Calculated properties

Q: What does GGA-PBEsol give for hexagonal Mg3ZnO4 in P-6m2?
A: The lowest optical-branch frequency at the BZ center (negative for an imaginary mode) is 149.6 cm^-1, the κ_l,avg (300 K) is 29.58 W/mK, the κ_L perpendicular to c at room temperature is 25.91 W/mK, the phonon thermal conductivity along the c-axis at room temperature is 36.92 W/mK and the directionally averaged lattice thermal conductivity at room temperature without isotope scattering is 30.75 W/mK.

Q: What does rev-vdW-DF2 give for tetragonal Ba2SrIn in P4/mmm?
A: The lowest optical-branch frequency at the BZ center (negative for an imaginary mode) is 45.61 cm^-1.

Q: What does GGA-PBEsol give for rhombohedral CuInTe2 in R3m?
A: The lowest optical-branch frequency at the BZ center (negative for an imaginary mode) is 30.85 cm^-1.

Task: estimate the GGA-PBEsol result for rhombohedral Sc6AlN7 in R-3.
Answer: lowest optical-branch frequency at the BZ center (negative for an imaginary mode) 221.3 cm^-1

Task: estimate the PET-OMat-S (machine-learned potential) result for hexagonal ZrNi2Cu3 in P6/mmm.
Answer: lowest optical-branch frequency at the BZ center (negative for an imaginary mode) 14.57 cm^-1

Task: estimate the GGA-PBEsol result for cubic Rh7Ga in Fm-3m (uniaxial strain ε = +1.6% along [001]).
Answer: lowest optical-branch frequency at the BZ center (negative for an imaginary mode) 111.5 cm^-1

Task: estimate the AM05 result for tetragonal MgRh2AgB in P4/mmm.
Answer: lowest optical-branch frequency at the BZ center (negative for an imaginary mode) 81.37 cm^-1

Q: What does r²SCAN give for rhombohedral Ga4P3As in R-3m (with the lattice vectors of In4P3As)?
A: The lowest optical-branch frequency at the BZ center (negative for an imaginary mode) is -120.6 cm^-1.

Q: What does r²SCAN give for cubic MnTl12 in Im-3?
A: The lowest optical-branch frequency at the BZ center (negative for an imaginary mode) is 20.99 cm^-1.

Q: What does r²SCAN give for CrB-type ScSi (uniaxial strain ε = -1% along [010])?
A: The lowest optical-branch frequency at the BZ center (negative for an imaginary mode) is 195.2 cm^-1.

Q: What does r²SCAN+D3(BJ)-ATM give for orthorhombic Ca3CdO4 in Pmmm?
A: The lowest optical-branch frequency at the BZ center (negative for an imaginary mode) is 112.8 cm^-1, the orientationally averaged electronic relative permittivity ε_r,∞ is 3.925 and the static refractive index n(0) averaged over directions is 1.981.

Task: estimate the MACE-MPA-0 (machine-learned potential) result for orthorhombic ReNi5 in Cmmm.
Answer: lowest optical-branch frequency at the BZ center (negative for an imaginary mode) 143.9 cm^-1

Task: estimate the r²SCAN result for tetragonal MnNiCu2 in I4/mmm (with the lattice vectors of MnPtCu2).
Answer: lowest optical-branch frequency at the BZ center (negative for an imaginary mode) 144.6 cm^-1

Q: What does HSE06+D3(BJ) give for rhombohedral ZrS2 in R-3m (under 1.5 GPa)?
A: The lowest optical-branch frequency at the BZ center (negative for an imaginary mode) is 177.9 cm^-1.

Task: estimate the HSE result for monoclinic KHfO3 in C2/m.
Answer: lowest optical-branch frequency at the BZ center (negative for an imaginary mode) 93.56 cm^-1

Q: What does MACE-MPA-0 (machine-learned potential) give for tetragonal MoCrN in P4/nmm (with the lattice vectors of NbCrN)?
A: The lowest optical-branch frequency at the BZ center (negative for an imaginary mode) is 82.47 cm^-1.

Task: estimate the r²SCAN+rVV10 result for monoclinic MgMoSe4 in C2/c.
Answer: lowest optical-branch frequency at the BZ center (negative for an imaginary mode) -45.65 cm^-1

Task: estimate the r²SCAN result for monoclinic Mg2Zn2STe2Se in Pm.
Answer: lowest optical-branch frequency at the BZ center (negative for an imaginary mode) 43.88 cm^-1

Task: estimate the MACE-MPA-0 (machine-learned potential) result for InBiO4 in Cmcm.
Answer: lowest optical-branch frequency at the BZ center (negative for an imaginary mode) 58.67 cm^-1

Q: What does GGA-PBEsol give for trigonal CsPbO6I in P312 (under 5 GPa)?
A: The lowest optical-branch frequency at the BZ center (negative for an imaginary mode) is 72.67 cm^-1, the orientationally averaged electronic relative permittivity ε_r,∞ is 3.668 and the static refractive index n(0) averaged over directions is 1.915.

Task: estimate the MACE-MPA-0 (machine-learned potential) result for orthorhombic Co5As in Cmmm.
Answer: lowest optical-branch frequency at the BZ center (negative for an imaginary mode) 109.2 cm^-1

Q: What does PET-OMat-S+D3(BJ) (machine-learned potential) give for B2 KH (ε_biax = +2.4% in the (001) plane, all other strains zero)?
A: The lowest optical-branch frequency at the BZ center (negative for an imaginary mode) is 400.3 cm^-1.

Q: What does PET-OMat-S (machine-learned potential) give for monoclinic Hg2Ge2Bi3As in C2?
A: The lowest optical-branch frequency at the BZ center (negative for an imaginary mode) is 11.98 cm^-1.

Task: estimate the rVV10 result for graphite (C) in P63/mmc (+1% uniaxial strain along [1-100]).
Answer: lowest optical-branch frequency at the BZ center (negative for an imaginary mode) 53.32 cm^-1

Task: estimate the r²SCAN result for Ba3V2O8 in R-3m.
Answer: lowest optical-branch frequency at the BZ center (negative for an imaginary mode) 40.91 cm^-1, orientationally averaged electronic relative permittivity ε_r,∞ 3.680, static refractive index n(0) averaged over directions 1.918 and extraordinary minus ordinary refractive index 0.011

Task: estimate the MACE-MPA-0 (machine-learned potential) result for MgMnNi4Au2N2 in I4/mmm (-1% biaxial strain in the (100) plane) (remark: not the ground state).
Answer: lowest optical-branch frequency at the BZ center (negative for an imaginary mode) 57.23 cm^-1

Task: estimate the r²SCAN result for In5As4Sb in R3m.
Answer: lowest optical-branch frequency at the BZ center (negative for an imaginary mode) 28.84 cm^-1

Q: What does SevenNet-0 (machine-learned potential) give for FeCr2S4 in C2/m?
A: The lowest optical-branch frequency at the BZ center (negative for an imaginary mode) is 89.57 cm^-1.

Task: estimate the r²SCAN result for orthorhombic Rh4AgLi in Pmmm (sheared by +2.4% between the [010] and [001] axes).
Answer: lowest optical-branch frequency at the BZ center (negative for an imaginary mode) 73.68 cm^-1

Task: estimate the HSE result for cubic AuIn2 in Fm-3m (+1.6% [111] uniaxial strain, lateral dimensions fixed).
Answer: lowest optical-branch frequency at the BZ center (negative for an imaginary mode) 108.7 cm^-1

Task: estimate the SevenNet-0 (machine-learned potential) result for tetragonal MnZnGa in P4/nmm.
Answer: lowest optical-branch frequency at the BZ center (negative for an imaginary mode) 90.17 cm^-1

Task: estimate the GGA-PBEsol result for monoclinic Na2Pb2S3 in C2/m (+1.5% [001] uniaxial strain, lateral dimensions fixed).
Answer: lowest optical-branch frequency at the BZ center (negative for an imaginary mode) 44.90 cm^-1, orientationally averaged electronic relative permittivity ε_r,∞ 6.660 and static refractive index n(0) averaged over directions 2.581